Relaxed structures from a DFT study of Mo at the Σ3 (111)[1-10] symmetric tilt grain boundary in fcc Rh

They can include metastable forms and reference structures, such as a clean host or a free molecule. Learned potentials proposed many of the starting structures, and made any amorphous part.

A periodic cell (MoRh143), relaxed in r2SCAN with the first 12 atoms held:
144
Lattice="8.0623 4.6548 0 -8.0623 4.6548 0 0 0 26.3366" pbc="T T T"
Rh -0.672 1.163 0
Rh 2.016 1.164 0
Rh -4.703 3.491 0
Rh -2.016 3.491 0
Rh 0.672 3.491 0
Rh 3.359 3.491 0
Rh 6.047 3.491 0
Rh -3.359 5.818 0
Rh -0.672 5.818 0
Rh 2.016 5.818 0
Rh 4.703 5.818 0
Rh 0.672 8.146 0
Rh 0.67 0.386 2.198
Rh -3.362 2.713 2.198
Rh -0.674 2.713 2.198
Rh 2.013 2.714 2.198
Rh -4.707 5.04 2.202
Rh -2.018 5.042 2.2
Rh 0.671 5.04 2.202
Rh 3.357 5.041 2.199
Rh 6.045 5.043 2.202
Rh -3.361 7.368 2.2
Rh -0.675 7.368 2.2
Rh 2.014 7.369 2.198
Rh -2.02 1.935 4.385
Rh 0.668 1.937 4.388
Rh -6.05 4.265 4.385
Rh -3.363 4.265 4.385
Rh -0.676 4.264 4.385
Rh 2.01 4.264 4.385
Rh 4.699 4.263 4.385
Rh -4.706 6.591 4.385
Rh -2.02 6.591 4.392
Rh 0.667 6.591 4.385
Rh 3.355 6.591 4.388
Rh -0.676 8.918 4.385
Rh -0.676 1.155 6.586
Rh 2.014 1.162 6.585
Rh -4.704 3.489 6.585
Rh -2.021 3.475 6.565
Rh 0.663 3.489 6.585
Rh 3.343 3.493 6.565
Rh -3.362 5.816 6.588
Rh -0.679 5.816 6.588
Rh 2.007 5.818 6.586
Rh 4.697 5.81 6.585
Rh -2.021 8.14 6.588
Rh 0.678 8.148 6.565
Rh -3.364 2.711 8.782
Rh -0.679 2.711 8.783
Rh 2.01 2.712 8.782
Rh -7.396 5.037 8.783
Rh -4.713 5.036 8.781
Rh -2.021 5.049 8.794
Rh 0.67 5.036 8.781
Rh 3.353 5.037 8.783
Rh 6.041 5.043 8.781
Rh -3.356 7.361 8.794
Rh -0.687 7.36 8.794
Rh 2.009 7.367 8.783
Rh -2.023 1.934 10.969
Rh 0.665 1.934 10.971
Rh 4.706 4.242 10.97
Rh -6.055 4.261 10.968
Rh -3.354 4.281 10.969
Rh -0.691 4.28 10.97
Rh 2.009 4.262 10.969
Rh -4.688 6.59 10.969
Mo -2.023 6.589 11.001
Rh 0.642 6.588 10.97
Rh 3.352 6.59 10.971
Rh -0.691 8.897 10.97
Rh -0.68 1.158 13.168
Rh 2.005 1.157 13.168
Rh -4.713 3.483 13.168
Rh -2.025 3.479 13.174
Rh 0.663 3.483 13.168
Rh 3.345 3.486 13.174
Rh 6.037 3.494 13.16
Rh -3.377 5.807 13.16
Rh -0.673 5.807 13.16
Rh 2.008 5.812 13.168
Rh 4.693 5.813 13.168
Rh 0.667 8.142 13.174
Rh -2.022 1.931 15.373
Rh 0.665 1.935 15.372
Rh 3.353 1.94 15.373
Rh -6.05 4.264 15.374
Rh -3.361 4.259 15.373
Rh -0.683 4.26 15.373
Rh 2.006 4.264 15.373
Rh 4.692 4.26 15.373
Rh -2.022 6.589 15.368
Rh 0.665 6.594 15.373
Rh 3.353 6.59 15.372
Rh -0.674 8.914 15.373
Rh -3.365 2.709 17.561
Rh -0.678 2.708 17.561
Rh 2.008 2.712 17.561
Rh -7.395 5.039 17.561
Rh -4.708 5.038 17.558
Rh -2.022 5.038 17.557
Rh 0.664 5.039 17.559
Rh 3.351 5.039 17.561
Rh 6.04 5.037 17.558
Rh -3.365 7.365 17.558
Rh -0.678 7.365 17.558
Rh 2.011 7.366 17.561
Rh -0.677 1.16 19.754
Rh 2.01 1.16 19.754
Rh -4.708 3.487 19.754
Rh -2.021 3.488 19.755
Rh 0.667 3.487 19.754
Rh 3.354 3.487 19.755
Rh -3.364 5.815 19.754
Rh -0.677 5.815 19.754
Rh 2.011 5.814 19.754
Rh 4.698 5.815 19.754
Rh -2.021 8.142 19.754
Rh 0.667 8.142 19.755
Rh -2.019 1.937 21.95
Rh 2.012 4.264 21.95
Rh -2.019 6.592 21.95
Rh 0.669 1.937 21.95
Rh 3.356 1.937 21.95
Rh -6.05 4.264 21.95
Rh -3.362 4.264 21.95
Rh -0.675 4.264 21.95
Rh 4.7 4.264 21.95
Rh 0.669 6.592 21.95
Rh 3.356 6.592 21.95
Rh -0.675 8.919 21.95
Rh 0.669 0.386 24.137
Rh -3.362 2.714 24.137
Rh -0.674 2.713 24.137
Rh 2.013 2.713 24.137
Rh 4.701 2.713 24.137
Rh -4.706 5.041 24.137
Rh -2.018 5.041 24.137
Rh 0.669 5.04 24.137
Rh 3.357 5.041 24.137
Rh 6.044 5.041 24.137
Rh -0.674 7.368 24.137
Rh 2.013 7.368 24.137

A periodic cell (MoRh143), relaxed in r2SCAN with the first 12 atoms held:
144
Lattice="8.0623 4.6548 0 -8.0623 4.6548 0 0 0 26.3366" pbc="T T T"
Rh -0.672 1.163 0
Rh 2.016 1.164 0
Rh -4.703 3.491 0
Rh -2.016 3.491 0
Rh 0.672 3.491 0
Rh 3.359 3.491 0
Rh 6.047 3.491 0
Rh -3.359 5.818 0
Rh -0.672 5.818 0
Rh 2.016 5.818 0
Rh 4.703 5.818 0
Rh 0.672 8.146 0
Rh 0.672 0.389 2.2
Rh -3.359 2.717 2.2
Rh -0.671 2.716 2.2
Rh 2.016 2.716 2.2
Rh 4.704 2.716 2.2
Rh -4.702 5.044 2.2
Rh -2.015 5.044 2.2
Rh 0.672 5.043 2.2
Rh 3.36 5.044 2.2
Rh 6.047 5.043 2.2
Rh -0.672 7.371 2.2
Rh 2.016 7.371 2.2
Rh -2.015 1.941 4.385
Rh 0.672 1.941 4.385
Rh 3.36 1.941 4.388
Rh -6.048 4.268 4.39
Rh -3.359 4.269 4.388
Rh -0.67 4.267 4.39
Rh 2.016 4.268 4.385
Rh 4.703 4.271 4.39
Rh 7.391 4.269 4.385
Rh -2.016 6.595 4.388
Rh 0.672 6.596 4.385
Rh 3.359 6.596 4.385
Rh -0.671 1.167 6.582
Rh 2.019 1.167 6.582
Rh -4.7 3.495 6.582
Rh -2.015 3.495 6.582
Rh 0.67 3.495 6.58
Rh 3.361 3.492 6.582
Rh 6.047 3.492 6.582
Rh -3.358 5.821 6.589
Rh -0.673 5.822 6.582
Rh 2.017 5.821 6.582
Rh 4.704 5.818 6.58
Rh 0.676 8.151 6.58
Rh 0.677 0.394 8.781
Rh -3.358 2.705 8.758
Rh -0.674 2.72 8.78
Rh 2.005 2.725 8.758
Rh 4.705 2.717 8.787
Rh -4.699 5.048 8.788
Rh -2.015 5.047 8.787
Rh 0.671 5.05 8.781
Rh 3.36 5.042 8.78
Rh 6.05 5.043 8.78
Rh -0.659 7.38 8.759
Rh 2.021 7.375 8.781
Rh -2.016 1.945 10.966
Rh 0.675 1.944 10.967
Rh -6.051 4.267 10.967
Rh -3.357 4.284 10.996
Rh -0.666 4.267 10.966
Rh 2.018 4.268 10.966
Rh 4.704 4.276 10.966
Rh 7.391 4.268 10.967
Rh -4.69 6.592 10.996
Rh -2.027 6.591 10.995
Rh 0.671 6.598 10.967
Rh 3.362 6.599 10.967
Rh -0.672 1.167 13.169
Rh -4.701 3.502 13.168
Rh -2.017 3.502 13.169
Rh 0.674 3.493 13.169
Rh 3.366 3.489 13.169
Rh 6.04 3.489 13.169
Rh -6.039 5.819 13.168
Mo -3.359 5.821 13.169
Rh -0.68 5.818 13.168
Rh 2.016 5.822 13.169
Rh 4.703 5.824 13.169
Rh 0.67 8.148 13.168
Rh -3.357 4.284 15.342
Rh -4.69 6.592 15.342
Rh -2.026 6.591 15.341
Rh -2.015 1.945 15.37
Rh 0.676 1.944 15.37
Rh -6.05 4.268 15.371
Rh -0.665 4.268 15.371
Rh 2.018 4.268 15.37
Rh 4.705 4.277 15.371
Rh 7.391 4.268 15.37
Rh 0.671 6.598 15.37
Rh 3.363 6.6 15.37
Rh 4.704 2.717 17.55
Rh -4.7 5.047 17.55
Rh -2.016 5.047 17.55
Rh 0.676 0.394 17.557
Rh -3.358 2.704 17.579
Rh -0.674 2.72 17.557
Rh 2.005 2.725 17.579
Rh 0.671 5.049 17.557
Rh 3.36 5.042 17.557
Rh 6.05 5.042 17.557
Rh -0.659 7.38 17.579
Rh 2.021 7.375 17.557
Rh -3.358 5.822 19.747
Rh -0.671 1.167 19.754
Rh 2.019 1.167 19.755
Rh -4.7 3.496 19.755
Rh -2.015 3.496 19.755
Rh 0.67 3.496 19.757
Rh 3.362 3.492 19.755
Rh 6.048 3.493 19.755
Rh -0.672 5.822 19.755
Rh 2.017 5.821 19.754
Rh 4.704 5.818 19.757
Rh 0.676 8.151 19.757
Rh 3.361 1.941 21.949
Rh -6.047 4.268 21.947
Rh -3.358 4.27 21.95
Rh -0.669 4.268 21.947
Rh 4.704 4.271 21.947
Rh -2.015 6.596 21.949
Rh -2.014 1.942 21.952
Rh 0.673 1.942 21.952
Rh 2.017 4.269 21.952
Rh 7.392 4.269 21.952
Rh 0.673 6.597 21.952
Rh 3.361 6.597 21.952
Rh 0.672 0.388 24.137
Rh -3.36 2.717 24.137
Rh -0.672 2.716 24.137
Rh 2.016 2.716 24.137
Rh 4.703 2.716 24.137
Rh -4.703 5.044 24.137
Rh -2.016 5.044 24.136
Rh 0.672 5.043 24.137
Rh 3.36 5.043 24.137
Rh 6.046 5.043 24.137
Rh -0.673 7.37 24.137
Rh 2.015 7.371 24.137

A slab (MoRh143, net moment 3.5 μB), relaxed in r2SCAN with the first 12 atoms held:
144
Lattice="8.0623 4.6548 0 -8.0623 4.6548 0 0 0 37.06" pbc="T T F"
Rh -0.671 1.163 19.633
Rh -4.702 3.491 19.633
Rh -2.015 3.491 19.633
Rh 0.672 3.491 19.633
Rh 3.36 3.491 19.633
Rh 6.047 3.491 19.633
Rh -6.046 5.818 19.633
Rh -3.359 5.818 19.633
Rh -0.671 5.818 19.633
Rh 2.016 5.818 19.633
Rh 4.704 5.818 19.633
Rh 0.672 8.146 19.633
Rh -0.68 1.159 6.503
Rh -4.722 3.482 6.518
Rh -2.013 3.493 6.491
Rh 0.655 3.493 6.491
Rh 3.365 3.482 6.518
Rh 6.037 3.501 6.518
Rh -6.043 5.806 6.518
Rh -3.368 5.814 6.503
Rh -0.679 5.803 6.491
Rh 2.008 5.814 6.502
Rh 4.686 5.807 6.518
Rh 0.667 8.155 6.518
Mo -0.677 4.264 8.578
Rh 3.355 1.938 8.665
Rh -2.006 1.96 8.662
Rh 0.654 1.961 8.662
Rh -6.051 4.264 8.665
Rh -3.337 4.265 8.662
Rh 1.984 4.264 8.662
Rh 4.699 4.265 8.665
Rh 7.387 4.264 8.665
Rh -2.006 6.568 8.662
Rh 0.654 6.569 8.662
Rh 3.354 6.592 8.664
Rh 0.667 0.386 10.835
Rh -3.365 2.712 10.839
Rh -0.676 2.724 10.833
Rh 2.012 2.712 10.84
Rh -4.707 5.04 10.835
Rh -2.01 5.035 10.833
Rh 0.657 5.034 10.832
Rh 3.354 5.04 10.835
Rh 6.043 5.041 10.835
Rh -3.363 7.367 10.835
Rh -0.676 7.369 10.84
Rh 2.01 7.367 10.835
Rh 2.009 1.163 13.043
Rh -4.705 3.49 13.043
Rh -2.018 3.49 13.04
Rh 0.665 3.49 13.04
Rh 3.353 3.49 13.043
Rh -0.676 5.814 13.04
Rh 4.701 5.817 13.043
Rh -2.02 8.141 13.043
Rh 0.668 8.141 13.043
Rh -0.676 1.15 13.064
Rh -3.374 5.822 13.064
Rh 2.021 5.821 13.063
Rh -2.018 1.939 15.245
Rh 0.67 1.939 15.246
Rh 3.357 1.938 15.242
Rh -6.049 4.265 15.243
Rh -3.361 4.265 15.245
Rh -0.674 4.265 15.239
Rh 2.012 4.265 15.245
Rh 4.7 4.265 15.243
Rh 7.388 4.266 15.242
Rh -2.017 6.592 15.246
Rh 0.668 6.592 15.245
Rh 3.356 6.592 15.242
Rh -3.362 2.713 17.429
Rh -0.673 2.715 17.432
Rh 2.016 2.713 17.429
Rh 4.701 2.715 17.433
Rh -7.392 5.041 17.433
Rh -4.705 5.042 17.433
Rh -2.016 5.042 17.432
Rh 0.67 5.041 17.432
Rh 3.359 5.042 17.433
Rh 6.046 5.041 17.433
Rh -0.673 7.371 17.429
Rh 2.015 7.37 17.433
Rh 0.672 0.388 21.835
Rh -3.359 2.715 21.835
Rh -0.671 2.715 21.835
Rh 2.016 2.715 21.835
Rh 4.704 2.715 21.835
Rh -4.702 5.042 21.835
Rh -2.015 5.042 21.835
Rh 0.672 5.042 21.835
Rh 3.36 5.042 21.835
Rh 6.047 5.042 21.835
Rh -0.671 7.37 21.835
Rh 2.016 7.37 21.835
Rh -2.016 1.938 24.023
Rh 0.671 1.938 24.023
Rh 3.359 1.939 24.023
Rh -6.047 4.266 24.023
Rh -3.36 4.266 24.023
Rh -0.672 4.266 24.024
Rh 2.015 4.266 24.023
Rh 4.703 4.266 24.023
Rh -2.016 6.593 24.023
Rh 0.672 6.593 24.023
Rh 3.359 6.593 24.023
Rh -0.672 8.92 24.023
Rh -0.673 1.162 26.229
Rh -4.704 3.489 26.23
Rh -2.017 3.489 26.23
Rh 0.67 3.489 26.23
Rh 3.358 3.489 26.23
Rh -6.048 5.816 26.23
Rh -3.361 5.816 26.229
Rh -0.673 5.816 26.23
Rh 2.014 5.816 26.229
Rh 4.702 5.816 26.23
Rh -2.017 8.144 26.23
Rh 0.67 8.144 26.23
Rh -3.36 2.714 28.408
Rh -0.672 2.714 28.408
Rh 2.015 2.714 28.408
Rh -7.391 5.041 28.408
Rh -4.703 5.041 28.408
Rh -2.016 5.041 28.408
Rh 0.671 5.041 28.408
Rh 3.359 5.041 28.408
Rh 6.046 5.041 28.408
Rh -3.36 7.368 28.408
Rh -0.672 7.369 28.408
Rh 2.015 7.368 28.408
Rh -2.019 1.937 30.561
Rh 0.669 1.937 30.561
Rh -6.05 4.264 30.561
Rh -3.362 4.264 30.561
Rh -0.675 4.264 30.561
Rh 2.013 4.264 30.561
Rh 4.7 4.264 30.561
Rh -4.706 6.591 30.561
Rh -2.018 6.591 30.561
Rh 0.669 6.591 30.561
Rh 3.357 6.591 30.561
Rh -0.675 8.919 30.561
